Calculated properties

Ba2 Na2 O2 S4 U1 in P-1, oxygen-on-sulfur antisite, 2i position, fractional coordinates 0.1, 0.2, 0.62 | r2SCAN with HSE06 band edges | number of unpaired electrons in the +1 charge state: 1 | number of unpaired electrons in the 0 charge state: 0.00
GeS in P21/m, P on S's site, in the growth that favours it most | r2SCAN+rVV10 with HSE06 band edges (remark: The perfect crystal gains by a distortion that a defect or a carrier set off in another calculation, so it is probably unstable at 0 K, and these numbers are for the undistorted form) | formation energy (charge 0, Fermi level at VBM): 0.60 eV | formation energy (charge -1, Fermi level at VBM): 0.61 eV
yttrium cadmium germanide Y₂CdGe₂ in P4/mbm, neutral yttrium-site vacancy, Y-rich regime | r2SCAN meta-GGA | formation energy before geometry optimization: 3.62 eV
pyrite-type MgSe2 in Pa-3, F on Se's site | HSE06 hybrid DFT (remark: further charges may be stable) | (1−/0) acceptor level above the valence band: 0.74 eV | (1−/0) acceptor level below the conduction band: 1.90 eV
Rb₃Ta(O₂)₄ (rubidium tetraperoxotantalate) in I-42m, (001) surface, terminated by half a plane of Rb, with 2 O beneath, from the bulk band edges | r2SCAN meta-GGA | conduction band minimum below the vacuum level: 0.70 eV
Cu1 F1 S1 Sr1 in P4/nmm, lanthanum dopant on a strontium site, Δμ at the growth limit of lowest defect ΔHf | r2SCAN with HSE06 band edges (remark: further charges may be stable) | formation energy (charge +1, Fermi level at VBM): -0.50 eV
As1 La1 O1 Zn1(10-14) in R-3m, ZnO-terminated, with LaAs beneath, from the bulk band edges | HSE06 hybrid DFT | VBM depth below vacuum: 4.05 eV
hafnium aluminum nitride Hf₅Al₃N in P6₃/mcm | r2SCAN meta-GGA | heat of formation: -0.74 eV atom⁻¹